Calculated properties

With r2SCAN+D3(BJ)-ATM, we obtain for Hf3B4 (space group Immm) a density of states within about 0.2 eV of the Fermi level of 0.299 states/eV per atom.
Calculations on calcite-type ScBO$_3$ with DFT (PBEsol) yield an elastic constant C44 of 78.18 GPa, a highest zone-centre vibration of the computed cell of 1216 cm⁻¹, a Poisson's ratio (Hill average) of 0.297, a longitudinal speed of sound in a polycrystal of 9.004 km/s, a transverse speed of sound in a polycrystal of 4.835 km/s and an elastic Debye temperature of 746.7 K.
With r2SCAN meta-GGA, we obtain for PtCd$_5$ (space group P-62m, #189) (at the lattice parameters of PtAg$_5$) a phonon-limited resistivity at 300 K of 4 μΩ cm.
With r2SCAN meta-GGA, we obtain for Ca$_2$MgAl$_6$C$_6$ (space group P-31m, #162) a density of 2.994 g/cm³, a mean distance to the nearest neighbour of 2.149 Å, a lattice constant a of 5.945 Å, a lattice constant c of 6.133 Å, a mean distance from Mg to its 12 nearest neighbours of 2.801 Å and a mean distance from Ca to its 12 nearest neighbours of 2.812 Å.
Calculations on CdZn$_3$O$_4$ (space group R3m, #160) (-1.6% equibiaxial strain in (11-20)) with DFT (PBEsol) (remark: without LO-TO splitting) yield a highest zone-center phonon frequency of 575 cm-1.
Calculations on InGaAl4As6 (space group P3m1) with PET-MAD-S 1.6 (machine-learned potential) yield a bulk modulus of 66 GPa.
Calculations on Ag2PbGeS2Se2 (space group C2) with PET-MAD-S 1.6 (machine-learned potential) yield a volume of 25 Å³/atom.
With PBEsol+DMFT, we obtain for TiIrPt$_2$ (space group P4/mmm, #123) a largest lasting moment of a d shell in the paramagnet of 0.024 μB, a largest instantaneous moment of a d shell of 1.555 μB and a mass enhancement of the quasiparticles of 1.013.